According to LDA, trigonal TiMo$_3$N$_4$ (#164) has a density of states within about 0.2 eV of the Fermi level of 0.404 states/eV per atom.